DFT results

[r2SCAN+DMFT at 600 K with no U on the anions] Mn3Si2Se6 (No. 163): DMFT absorption onset (α = 5 μm⁻¹) in the insulating state = 2.6 eV, solar-weighted absorptance of the 200-nm-thick insulator film from dynamical mean-field theory = 18 %, DMFT absorption coefficient at 633 nm = 0.0 per μm, reflectance at a wavelength of 633 nm from dynamical mean-field theory = 22 %, PM-state gap in the DMFT optical-response calculation = 2.1 eV